## amorphous Ga-Zn-O with Ga:Zn = 1:1, Zn atom (bonded to 4 O at 1.90 to 2.08 Å), defect-free, quenched sample 2
HSE06 on r2SCAN geometries results
remark: such values missed their lab check; a learned potential made the glass; the sign means little, as η is near 1
quadrupole coupling C_Q of ⁶⁷Zn: -25.0 MHz